Computed values

compound & system & theory & remark & result \\
\hline
activated complex through which MoOCl$_{4}$ and AlH$_{3}$ exchange ligands in the gas phase to form MoH(O)Cl$_{3}$ and AlH$_{2}$Cl & spin multiplicity 1, reaction step 2/2 & ωB97X-V & - & modulus of the imaginary frequency ω‡ 114 cm⁻¹; molybdenum–aluminum interatomic distance for the additional bond joining the reactants 3.24 Å; Mayer bond order of the additional Mo–Al bond between the two reactants 0.18; net charge of the first reactant fragment from Hirshfeld population analysis -0.05 e \\
transition state of the gas-phase reaction Hf(MeCp)2(CH3)2 + Si(NH2)4 → Hf(NHSi(NH2)3)(MeCp)(CH3)2 + MeCpH & singlet path; second reactant: a molecular model of an amino group; surface modeled: silicon nitride; MeCpH: 1-methylcyclopentadiene & ωB97X-D3(BJ) & another of the model's groups binds in the highest saddle, which may lie too low & modulus of the imaginary frequency ω‡ 1512 cm⁻¹; hafnium–nitrogen interatomic distance for the additional bond joining the reactants 2.39 Å; Mayer bond order of the additional Hf–N bond between the two reactants 0.42; net charge of the first reactant fragment from Hirshfeld population analysis -0.15 e \\
the transition state of the gas-phase oxidative addition Ir(EtCp) + CH3OH → IrH(CH3O)(EtCp) & triplet path & ωB97X-D3(BJ) & - & modulus of the imaginary frequency ω‡ 1327 cm⁻¹; net charge of the first reactant fragment from Hirshfeld population analysis 0.05 e; fragment spin population of reactant 1 1.69 \\
transition state of the gas-phase reaction Hf(MeCp)2(CH3)2 + cyclo[NHSiH2NHSiH2] → Hf(cyclo[NSiH2NHSiH2])(MeCp)(CH3)2 + MeCpH & singlet path; second reactant: a molecular model of a silazane ring of two Si; surface modeled: silicon nitride; MeCpH: 1-methylcyclopentadiene & ωB97X-D3(BJ) & - & modulus of the imaginary frequency ω‡ 1268 cm⁻¹; net charge of the first reactant fragment from Hirshfeld population analysis 0.07 e \\
transition state of the gas-phase oxidative addition Rh(acac)(CO) + CH3OH → RhH(CH3O)(acac)(CO) & singlet path; acac: acetylacetonate & ωB97X-D3(BJ) & - & modulus of the imaginary frequency ω‡ 1024 cm⁻¹; net charge of the first reactant fragment from Hirshfeld population analysis 0.19 e \\
TS(NbF$_{5}$ + SiH$_{2}$Cl$_{2}$ → Nb(SiHCl$_{2}$)F$_{4}$ + HF, gas-phase silylation) & reaction path with spin multiplicity 1 & ωB97X-D3(BJ) & - & modulus of the imaginary frequency ω‡ 619 cm⁻¹; niobium–hydrogen interatomic distance for the additional bond joining the reactants 2.12 Å; Mayer bond order of the additional Nb–H bond between the two reactants 0.13; niobium–chlorine interatomic distance for the additional bond joining the reactants 2.75 Å; Mayer bond order of the additional Nb–Cl bond between the two reactants 0.36; net charge of the first reactant fragment from Hirshfeld population analysis -0.14 e \\
the transition state of the gas-phase oxidative addition Rh(MeCp) + Si2H6 → Rh(MeCp)(SiH3)2 & triplet path, step 2 of 2 & ωB97X-D3(BJ) & - & modulus of the imaginary frequency ω‡ 151 cm⁻¹; rhodium–hydrogen interatomic distance for the additional bond joining the reactants 1.73 Å; Mayer bond order of the additional Rh–H bond between the two reactants 0.37; net charge of the first reactant fragment from Hirshfeld population analysis 0.12 e; fragment spin population of reactant 1 1.76 \\
transition state of the gas-phase reaction CH3C(O)OH + Si(OH)(OSiH3)3 → H2O + Si(OSiH3)3(OC(O)(CH3)) & singlet path; second reactant: a molecular model of a lone silanol; surface modeled: silica & ωB97X-D3(BJ) & - & modulus of the imaginary frequency ω‡ 70 cm⁻¹; net charge of the first reactant fragment from Hirshfeld population analysis 0.06 e \\
gas-phase TS connecting the reactants SiCl$_{3}$(CH$_{2}$CH$_{2}$CH$_{3}$) and Si(NH$_{2}$)$_{3}$ with the products SiCl$_{2}$(CH$_{2}$CH$_{2}$CH$_{3}$) and SiCl(NH$_{2}$)$_{3}$ & doublet path; second reactant: a molecular model of a K centre, which is a threefold Si with an unpaired electron; surface modeled: silicon nitride & ωB97X-D3(BJ) & - & modulus of the imaginary frequency ω‡ 120 cm⁻¹; internuclear distance R(Si–Si) of the extra bond between the two reacting species 2.60 Å; MBO(Si–Si) for the extra bond between the two reactants 0.48; net charge of the first reactant fragment from Hirshfeld population analysis -0.19 e; fragment spin population of reactant 1 0.69 \\
gas-phase RhCl(CO) + SiH$_{2}$Cl$_{2}$ → RhH(SiHCl$_{2}$)Cl(CO) oxidative addition transition state & triplet PES, step 2/2 & ωB97X-D3(BJ) & - & modulus of the imaginary frequency ω‡ 329 cm⁻¹; net charge of the first reactant fragment from Hirshfeld population analysis 0.09 e; fragment spin population of reactant 1 1.57 \\
transition state of the gas-phase ligand exchange Ni(CH2CHCH2)Cp + Si2H6 → NiHCp + CH2CHCH2SiH2SiH3 & reaction path with spin multiplicity 1 & ωB97X-D3(BJ) & - & modulus of the imaginary frequency ω‡ 154 cm⁻¹; nickel–silicon interatomic distance for the additional bond joining the reactants 2.36 Å; Mayer bond order of the additional Ni–Si bond between the two reactants 0.41; net charge of the first reactant fragment from Hirshfeld population analysis 0.06 e \\
transition state of the gas-phase ligand exchange Pt(CH3)2(cod) + AlCl3 → Pt(CH3)(cod)Cl + Al(CH3)Cl2 & singlet path; cod: 1,5-cyclooctadiene & ωB97X-D3(BJ) & - & modulus of the imaginary frequency ω‡ 68 cm⁻¹; net charge of the first reactant fragment from Hirshfeld population analysis 0.34 e \\
transition state of the gas-phase protolysis Ir(MeCp)(cod) + HI → Ir(cod)I + MeCpH & singlet path; MeCpH: 1-methylcyclopentadiene, cod: 1,5-cyclooctadiene & ωB97X-D3(BJ) & - & modulus of the imaginary frequency ω‡ 177 cm⁻¹; net charge of the first reactant fragment from Hirshfeld population analysis 0.58 e \\
transition state of the gas-phase ligand exchange Rh(cod)Cp + Al(CH3)3 → Rh(CH3)(cod) + Al(CH3)2Cp & singlet path, step 1 of 2; cod: 1,5-cyclooctadiene & ωB97X-D3(BJ) & - & modulus of the imaginary frequency ω‡ 120 cm⁻¹; net charge of the first reactant fragment from Hirshfeld population analysis 0.26 e \\
TS(SiCl$_{4}$ + SiHCl$_{3}$ → Si$_{2}$Cl$_{6}$ + HCl, gas-phase silylation) & reaction path with spin multiplicity 1 & ωB97X-D3(BJ) & - & modulus of the imaginary frequency ω‡ 1060 cm⁻¹; silicon–hydrogen interatomic distance for the additional bond joining the reactants 1.70 Å; Mayer bond order of the additional Si–H bond between the two reactants 0.28; chlorine–silicon interatomic distance for the additional bond joining the reactants 3.38 Å; Mayer bond order of the additional Cl–Si bond between the two reactants 0.13; net charge of the first reactant fragment from Hirshfeld population analysis -0.13 e \\
transition state of the gas-phase reaction MoOCl4 + B(OH)(OSiH3)2 → Mo(OB(OSiH3)2)(OH)Cl4 & singlet path; second reactant: a molecular model of boron's hydroxyl; surface modeled: silica & ωB97X-V & - & modulus of the imaginary frequency ω‡ 1323 cm⁻¹; net charge of the first reactant fragment from Hirshfeld population analysis 0.07 e \\
the transition state of the gas-phase protolysis SiHCl3 + N2H4 → SiHCl2NHNH2 + HCl & singlet path & ωB97X-D3(BJ) & - & modulus of the imaginary frequency ω‡ 162 cm⁻¹; net charge of the first reactant fragment from Hirshfeld population analysis -0.29 e \\
transition state of the gas-phase ligand exchange MoHCp(CO)3 + AlH3 → MoH2(CO)3 + AlH2Cp & spin multiplicity 1, reaction step 1/2 & ωB97X-D3(BJ) & - & modulus of the imaginary frequency ω‡ 250 cm⁻¹; molybdenum–aluminum interatomic distance for the additional bond joining the reactants 3.04 Å; Mayer bond order of the additional Mo–Al bond between the two reactants 0.19; net charge of the first reactant fragment from Hirshfeld population analysis 0.19 e \\
transition state of the gas-phase reaction CoCp(CO) + cyclo[NHSiH2NHSiH2] → CoH(cyclo[NSiH2NHSiH2])Cp(CO) & singlet path; second reactant: a molecular model of a silazane ring of two Si; surface modeled: silicon nitride & ωB97X-D3(BJ) & - & modulus of the imaginary frequency ω‡ 1022 cm⁻¹; net charge of the first reactant fragment from Hirshfeld population analysis 0.19 e \\
transition structure for forming SiH$_{3}$CH$_{2}$ and H$_{2}$O from SiH$_{3}$CH$_{3}$ and OH by gas-phase abstraction & along the doublet reaction coordinate & ωB97X-D3(BJ) & - & modulus of the imaginary frequency ω‡ 888 cm⁻¹; carbon–oxygen interatomic distance for the additional bond joining the reactants 2.53 Å; Mayer bond order of the additional C–O bond between the two reactants 0.12; net charge of the first reactant fragment from Hirshfeld population analysis 0.08 e; fragment spin population of reactant 1 0.38 \\
the transition state of the gas-phase protolysis RuOF4 + HCl → RuOClF3 + HF & singlet path & ωB97X-D3(BJ) & - & modulus of the imaginary frequency ω‡ 571 cm⁻¹; net charge of the first reactant fragment from Hirshfeld population analysis -0.10 e \\
activated complex in the gas-phase abstraction reaction of TiF$_{4}$ with atomic hydrogen that yields TiF$_{3}$ and HF & along the doublet reaction coordinate & ωB97X-D3(BJ) & - & modulus of the imaginary frequency ω‡ 937 cm⁻¹; titanium–hydrogen interatomic distance for the additional bond joining the reactants 1.85 Å; Mayer bond order of the additional Ti–H bond between the two reactants 0.53; net charge of the first reactant fragment from Hirshfeld population analysis -0.11 e; fragment spin population of reactant 1 0.67 \\
transition state of the gas-phase protolysis Rh(acac)(cod) + HI → Rh(cod)I + Hacac & singlet path; Hacac: acetylacetone (enol), acac: acetylacetonate, cod: 1,5-cyclooctadiene & ωB97X-D3(BJ) & - & modulus of the imaginary frequency ω‡ 30 cm⁻¹; net charge of the first reactant fragment from Hirshfeld population analysis 0.35 e \\
gas-phase RhCl(CO) + NH$_{3}$ → RhH(NH$_{2}$)Cl(CO) oxidative addition transition state & reaction path with spin multiplicity 1 & ωB97X-D3(BJ) & - & modulus of the imaginary frequency ω‡ 973 cm⁻¹; net charge of the first reactant fragment from Hirshfeld population analysis 0.05 e \\
transition state of the gas-phase reaction CoCp(CO) + Si(OH)(OSiH3)3 → CoH(OSi(OSiH3)3)Cp(CO) & triplet path; second reactant: a molecular model of a lone silanol; surface modeled: silica & ωB97X-D3(BJ) & - & modulus of the imaginary frequency ω‡ 979 cm⁻¹; net charge of the first reactant fragment from Hirshfeld population analysis 0.28 e; fragment spin population of reactant 1 2.02 \\
the transition state of the gas-phase ligand exchange SiH(N(CH3)2)3 + AlH3 → SiH2(N(CH3)2)2 + AlH2(N(CH3)2) & singlet path & ωB97X-D3(BJ) & - & modulus of the imaginary frequency ω‡ 183 cm⁻¹; nitrogen–aluminum interatomic distance for the additional bond joining the reactants 2.43 Å; Mayer bond order of the additional N–Al bond between the two reactants 0.21; silicon–aluminum interatomic distance for the additional bond joining the reactants 2.56 Å; Mayer bond order of the additional Si–Al bond between the two reactants 0.18; net charge of the first reactant fragment from Hirshfeld population analysis 0.14 e \\
the transition state of the gas-phase ligand exchange SnCl4 + Al(C2H5)3 → Sn(C2H5)Cl3 + Al(C2H5)2Cl & singlet path & ωB97X-D3(BJ) & - & modulus of the imaginary frequency ω‡ 68 cm⁻¹; net charge of the first reactant fragment from Hirshfeld population analysis 0.17 e \\
the transition state of the gas-phase oxidative addition IrCl3 + H2 → IrH2Cl3 & triplet path, step 2 of 2 & ωB97X-D3(BJ) & - & modulus of the imaginary frequency ω‡ 1830 cm⁻¹; net charge of the first reactant fragment from Hirshfeld population analysis -0.08 e; fragment spin population of reactant 1 1.94 \\
transition state of the gas-phase abstraction Pt(CH3)2(cod) + OH → Pt(cyclo[CH2CH2CHCHCH2CHCHCH])(CH3)2 + H2O & doublet path; cod: 1,5-cyclooctadiene & ωB97X-D3(BJ) & - & modulus of the imaginary frequency ω‡ 796 cm⁻¹; net charge of the first reactant fragment from Hirshfeld population analysis 0.11 e; fragment spin population of reactant 1 0.33 \\
transition state of the gas-phase abstraction Rh(C2H4)2(acac) + CH3 → Rh(CH3C(O)CHC(CH2)O)(C2H4)2 + CH4 & doublet path; acac: acetylacetonate & ωB97X-D3(BJ) & - & modulus of the imaginary frequency ω‡ 1657 cm⁻¹; net charge of the first reactant fragment from Hirshfeld population analysis -0.02 e; fragment spin population of reactant 1 0.46 \\
TS of the addition reaction RuO$_{4}$(g) + CH$_{3}$OH(g) → RuO$_{3}$(CH$_{3}$O)(OH)(g) & reaction path with spin multiplicity 1 & ωB97X-D3(BJ) & - & modulus of the imaginary frequency ω‡ 1105 cm⁻¹; net charge of the first reactant fragment from Hirshfeld population analysis 0.05 e \\
gas-phase TS connecting the reactants CH$_{3}$CH$_{2}$SH and Si(OCH$_{3}$)(OSiH$_{3}$)$_{3}$ with the products CH$_{3}$OH and Si(OSiH$_{3}$)$_{3}$(SCH$_{2}$CH$_{3}$) & singlet path; second reactant: a molecular model of a methoxy group; surface modeled: silica & ωB97X-D3(BJ) & - & modulus of the imaginary frequency ω‡ 744 cm⁻¹; net charge of the first reactant fragment from Hirshfeld population analysis 0.05 e \\